Calculated properties

| formula | symmetry | method | result |
|---|---|---|---|
| Y6TeS12 | R-3 | r²SCAN | shear modulus 24.1 GPa; Young's modulus 64.7 GPa; Poisson ratio 0.34; density 3.82 g/cm³; hydrostatic bulk modulus 68.3 GPa; universal anisotropy index 0.13 |
| orthorhombic GaTeCl | #58 | r²SCAN+rVV10 shifted to the HSE06 gap | refractive index at 589 nm (along a) 2.58; refractive index at 589 nm (along b) 2.42; refractive index at 589 nm (along c) 2.80 |
| monoclinic TaMn2Na2Se6 | #12 | r²SCAN | formation energy -0.99 eV/atom |
| Ag4Au3Zn | Immm | r²SCAN | interband ε2 (0.5 eV) 66; interband ε2 (0.75 eV) 28; interband ε2 (1 eV) 11; interband ε2 (1.25 eV) 6.2; interband ε2 (1.5 eV) 3.6; interband ε2 (2 eV) 1.8 |
| CaNi2RuO6 | R3 | r²SCAN+U | largest spin moment within a sphere 1.60 μB |
| monoclinic Y4PNSe2 | #10 | r²SCAN | mean Bader basin volume (Y) 15.2 Å³; mean Bader basin volume (P) 28.8 Å³; mean Bader basin volume (N) 19.2 Å³; mean Bader basin volume (Se) 30.7 Å³ |
| hexagonal AlK3Cs6Sb4 | #194 | r²SCAN+rVV10 | electrons per atom (filled shells, Cs 5p) 6.0; band centre from the valence band top (filled shells, Cs 5p) -9.86 eV; electrons per atom (filled shells, K 3p) 6.0; band centre from the valence band top (filled shells, K 3p) -14.78 eV; electrons per atom (filled shells, Al 3p) 2.1; electrons per atom (filled shells, Sb 5s) 1.7 |
| tetragonal HgCs2Te2 | #139 | r²SCAN+rVV10 | electron mass (in the ab plane) 0.91 m_e; electron mass (along c) 0.21 m_e |
| monoclinic TiSc2Na2Se6 | #12 | r²SCAN | electrons per atom (filled shells, Sc 3d) 1.6; electrons per atom (filled shells, Ti 3d) 2.5; band centre from the valence band top (filled shells, Ti 3d) -2.77 eV; electrons per atom (filled shells, Se 4p) 4.8; band centre from the valence band top (filled shells, Se 4p) -2.38 eV |
| hexagonal Ga3NbTi5 | #193 | r²SCAN | elastic constant (C11) 251 GPa; elastic constant (C12) 102 GPa; elastic constant (C13) 58.1 GPa; elastic constant (C33) 251 GPa; elastic constant (C44) 70.9 GPa |
| monoclinic RuNb6Ti2 | #12 | r²SCAN | interband ε2 (0.5 eV) 178; interband ε2 (0.75 eV) 83; interband ε2 (1 eV) 46; interband ε2 (1.25 eV) 36; interband ε2 (1.5 eV) 30; interband ε2 (2 eV) 29 |
| tetragonal NiPrSb2 | #129 | r²SCAN | mean Bader charge (Pr) 1.53 e; mean Bader charge (Ni) -0.33 e; mean Bader charge (Sb) -0.60 e |
| rhombohedral V9InS12 | #148 | r²SCAN | magnetic moment 0.00 μB/atom |
| C20H30Br2Th | Fmm2 | HSE06 | computed band gap 4.03 eV |
| monoclinic CuBa2 | #12 | r²SCAN+rVV10 | volume 43.6 Å³/atom |
| tetragonal In5Sc2La2Ca | #127 | r²SCAN | field gradient Vzz (Ca) -0.76 ×10²¹ V/m²; field gradient's asymmetry (Ca) 0.00; quadrupole coupling size (Ca) 0.751 MHz; highest NQR line (Ca) 0.161 MHz; field gradient Vzz (La) 9.78 ×10²¹ V/m²; field gradient's asymmetry (La) 0.43 |
| monoclinic C4H6CdN8S2 | #14 | r²SCAN+rVV10 shifted to the HSE06 gap | refractive index at long wavelengths 1.89; electronic permittivity 3.59; refractive index at 589 nm 1.94; birefringence at long wavelengths 0.186; birefringence at 589 nm 0.208; Abbe number 26 |
| La3RhSn | Pnma | r²SCAN | computed band gap 0.00 eV |
| orthorhombic Ga3ZrLa | #63 | r²SCAN | resistivity times mean free path along worst axis 85.1 ×10⁻¹⁶ Ω m² |
| Cu2MoO5 | C2/m | r²SCAN | electron density of states mass 7.5 m_e; effective density of conduction states at 300 K 5.1e+20 per cm³; distance to the next conduction band of its spin 0.01 eV; hole mass 5.0 m_e; hole density of states mass 5.3 m_e; effective density of valence states at 300 K 3e+20 per cm³ |
| Cu14AuGa | Amm2 | r²SCAN | states at the Fermi level per eV per atom of its element (Cu 3d) 0.10; states at the Fermi level per eV per atom of its element (Au 5d) 0.096; states at the Fermi level per eV per atom of its element (Ga 4s) 0.062; states at the Fermi level per eV per atom of its element (Ga 4p) 0.48 |
| rhombohedral InAu2Mg4 | #166 | r²SCAN | elastic constant (C11) 108 GPa; elastic constant (C12) 60.8 GPa; elastic constant (C13) 37.5 GPa; elastic constant (C33) 91.5 GPa; elastic constant (C44) 23.3 GPa; elastic constant (C14) -13.8 GPa |
| cubic Ca2TlRbF6 | #225 | r²SCAN | formation energy -3.49 eV/atom |
| tetragonal Ag2Cs3I7 | #139 | HSE06 | computed band gap with spin-orbit coupling 0.00 eV |